Calculated properties

At the r²SCAN+rVV10 with HSE06 band edges level, P4_2/mnm SnO2 (100) on top of Pbcm PbO (100), fit 2 shows a valence band step from PbO to SnO2 of -2.37 eV and a conduction band step from PbO to SnO2 of -2.42 eV.
According to r²SCAN+rVV10, Fm-3m Ca(100) on P63/mmc WS2(0001) (remark: this method failed a lab check: work of separation) has an interface separation energy of 0.996 J m-2.